DFT results

DFT-r2SCAN predicts that the copper zirconium oxide Cu2ZrO4 [#2] has a theoretical smallest direct gap of 1.01 eV. DFT-r2SCAN gives Al2RhO5 [C2/c] a theoretical bandgap of 0.0 eV.